DFT results

a-SiO₂ slab with 4.1 surface OH per nm², HfCl4 adsorbed on a full inhibitor layer of dichlorodimethylsilane (bound by SiMe2Cl2 + H* → SiC2H6Cl* + HCl; 2.8 per nm²), less one molecule per cell,, 1.45 nm² cell by HSE06-D3(BJ)//r2SCAN+rVV10 (remark: not checked against measurements; one patch of a glass that a learned potential made; the slab has a lower form) → adsorption energy for molecular (undissociated) adsorption, negative if favourable -1.03 eV